According to r²SCAN, Cu<sub>3</sub>NbS<sub>2</sub>Te<sub>2</sub> (No. 35) has an elastic modulus c<sub>44</sub> of 20.8 GPa, an elastic modulus c<sub>55</sub> of 19.3 GPa and an elastic modulus c<sub>66</sub> of 30.6 GPa.
At the r²SCAN level, O<sub>9</sub>Ru<sub>3</sub>Sr (No. 11) (at 300 K) shows a frequency at 50% cumulative lattice thermal conductivity for 100 nm grains of 93 cm⁻¹ and a frequency at 90% cumulative lattice thermal conductivity for 100 nm grains of 227 cm⁻¹.
At the r²SCAN level, K2NiF4-type F<sub>4</sub>MgRb<sub>2</sub> (No. 139) shows a u<sub>rms</sub>,∥c(Rb, 298 K) of 0.110 Å, a u<sub>rms</sub> of Rb perpendicular to c at 298 K of 0.112 Å, a u<sub>rms</sub>,∥c(Mg, 298 K) of 0.092 Å, a u<sub>rms</sub> of Mg perpendicular to c at 298 K of 0.086 Å, a u<sub>rms</sub>,∥c(F, 298 K) of 0.111 Å and a u<sub>rms</sub> of F perpendicular to c at 298 K of 0.112 Å.
According to HSE06 + SOC, Cd<sub>2</sub>HgMgSe<sub>4</sub> (No. 121) has a thermopower of the undoped material at 900 K assuming DOS-proportional scattering of -828 uV/K.
According to HSE06, BaSrAg2S2F2 (P4mm) has a clamped-ion dielectric permittivity ε(∞) of 4.52, an index of refraction of 2.13, a birefringence Δn of 0.220, a below-bandgap Fresnel reflectance of 0.130 and an electronic polarisability of 20.6 Å³ per formula unit.
At the r2SCAN and r2SCAN+rVV10 level, BaMgPSbSr (No. 36) shows a maximum Pockels coefficient r<sub>max</sub> of 4.51 pm/V, a largest EO figure of merit n³r of 105 pm/V and a highest n³r normalized by the relative permittivity in the field direction of 6.87 pm/V.
According to r2SCAN+rVV10 and r2SCAN, ZnAl2TeSe3 (P1) has a strongest infrared line wavenumber of 308 cm⁻¹, an integrated molar absorption coefficient of the strongest IR band of 508 km/mol, a total infrared absorption intensity of 2043 km/mol and a largest ω<sub>LO</sub> among the polar modes of 388 cm⁻¹.
At the r²SCAN level, SrAgScSe3 (P21/m) (at 300 K) shows a frequency at 50% cumulative lattice thermal conductivity for 100 nm grains of 39 cm⁻¹ and a frequency at 90% cumulative lattice thermal conductivity for 100 nm grains of 180 cm⁻¹.